{"compound": "near-interfacial V_O in an amorphous Hf0.5Zr0.5O2/SiO2 bilayer, both layers amorphous", "system": "distance from interface 1 into the amorphous Hf0.5Zr0.5O2: 0.3 Å", "method": "DFT (r2SCAN)", "remark": "one site in one model; a metastable level in HSE06; a lower structure may be missing; the same calculation in HSE06 missed its lab check", "E_t − E_v (+2/+1), a-Hf0.5Zr0.5O2 [eV]": 3.22}